DFT results

* zinc-blende ZnTe, Co_{Zn}: DD-RSH-CAM shortest Co–Te separation, defect charge 0 2.65 angstrom, Co dopant offset from the lattice site at q = 0 0.03 angstrom, shortest Co–Te separation, defect charge -1 2.59 angstrom, Co dopant offset from the lattice site at q = -1 0.12 angstrom